Simulation summary

Formula & Space group & Case & Theory & Remark & Result \\
\hline
Lu$_2$Y$_2$La$_2$O$_9$ & #156 & under uniaxial strain of +2.4% in the [0001] direction, other dimensions fixed & r²SCAN+rVV10 & - & computed minimum direct energy gap 4.171 eV \\
Mg$_2$AsI & #160 & - & PET-MAD-S 1.6 (machine-learned potential) & - & single-crystal elastic constant C11 55.46 GPa; single-crystal elastic constant C12 28.54 GPa; single-crystal elastic constant C13 7.70 GPa; single-crystal elastic constant C33 -1.93 GPa; single-crystal elastic constant C44 3.72 GPa \\
PtZrSi$_4$ & #38 & 3 GPa & PET-MAD-S 1.6 (machine-learned potential) & doubtful: it relaxed to a cell whose proportions differ from the given one's by over 8% & volume 15 Å3/atom \\
AlGa$_4$P$_4$As & #44 & +1.6% (001) biaxial strain & GFN1-xTB (tight binding) & - & volume 23 Å3/atom \\
Ge$_{15}$Si & #6 & - & GFN1-xTB (tight binding) & - & volume 24 Å3/atom \\
wurtzite AlSb & P63mc & +0.75% biaxial strain in the (0001) plane & PBE+D3(BJ) & - & ΔE vs. the undeformed cell 1.234 meV per atom; mean in-plane stress σ$_∥$ (positive = tensile) 0.889 GPa \\
GaInS$_2$ & #164 & +0.75% (0001) biaxial strain & PBE+D3(BJ) & - & out-of-plane strain normal to (0001) -0.437 % \\
In2GaAlO6 & Cm & - & PBE+D3(BJ) & - & volume 12 Å3/atom \\